First-principles data

| Crystal | Space group | Functional | Calculated band gap E_g [eV] |
|---|---|---|---|
| Tl2ZnGeO4 | I-4 | DFT (r2SCAN) | 2.80 |